Simulation summary

r²SCAN-D4//ωB97X-D3(BJ) run on gas-phase silylation Ru(C2H5)Cp(CO)2 + SiHCl3 → Ru(SiCl3)Cp(CO)2 + C2H6 (remark: not checked against measurements; part of the path wasn't followed, so the barrier may be higher) finished: activation enthalpy at 298 K (from separated reactants, singlet path) = 140.0 kJ/mol
ωB97M-V//ωB97X-D3(BJ) run on the gas-phase dissociation Se(vinyl) → Se + C2H3 (remark: not checked against measurements) finished: bond dissociation energy at 0 K = 3.20 eV
LAK on r²SCAN geometries run on amorphous form of InGaZnO4, Zn atom (bonded to 4 O; 3.51 Å from the defect) at interstitial H (charge +1; as a hydroxyl; nearest metals Zn at 2.4 Å, In at 2.7 Å, In at 2.9 Å, Zn at 2.9 Å and In at 2.9 Å) (remark: such values missed their lab check; a learned potential made the glass; includes a lasting rearrangement of the glass) finished: quadrupole coupling C_Q of ⁶⁷Zn = 32.2 MHz
RPBE//rev-vdW-DF2 run on the reaction Al(CH3)2ClF* → Al(CH3)2Cl* + F* on Al/Ir-terminated IrAl(110) finished: activation barrier from the adsorbed reactant = 1.02 eV
optB88-vdW//rev-vdW-DF2 run on (110) AlCu surface (C2/m), outer planes as cut: Cu/Al/Al/Al at depths of 0.0/0.5/0.9/1.4 Å, axes: 12.1 × 4.1 × 6.9 Å (remark: not checked against measurements) finished: surface energy (at mid-range chemical potentials) = 1.57 J/m2
detailed balance with unit sticking on RPBE//rev-vdW-DF2 run on adsorbed CH3CHCH2 on the Si-terminated (011) facet of PtSi (axes chosen so that b < a < c) (remark: the same calculation in rev-vdW-DF2 missed its lab check on binding energies) finished: log10 of the desorption rate constant in s⁻¹ (200 °C) = 7.0, log10 of the desorption rate constant in s⁻¹ (300 °C) = 8.9, log10 of the desorption rate constant in s⁻¹ (400 °C) = 10.1
optB88-vdW//r²SCAN+rVV10 run on methylated a-SiO2 slab modeling SiOCH, bearing 2.8 Si-CH3 groups and 1.4 OH groups per nm², reaction O-H* + Si(OH)(OtBu)3 → O-Si(OH)(OtBu)2* + tBuOH (Si(OH)(OtBu)3 = tris(tert-butoxy)(hydroxy)silane), 1.45 nm² cell (remark: r2SCAN+rVV10 missed its lab check on barriers; one patch of a glass that a learned potential made; the slab may have a lower form) finished: activation barrier (from the adsorbed state) = 1.12 eV, transition-state energy (relative to the separated reactants) = -0.24 eV
r²SCAN+rVV10 run on MFM capacitor of tetragonal (P4mm) PbTiO3 (001) with its Ni-terminated NiAl(001) top and bottom electrodes shorted, 17 cation planes thick, ending in TiO2, CsCl-type NiAl strained to fit the film, abrupt single-domain model (remark: not checked against measurements) finished: lower principal strain of the electrode to fit the film (positive if tensile) = -4.0 %, higher principal strain of the electrode to fit the film (positive if tensile) = -4.0 %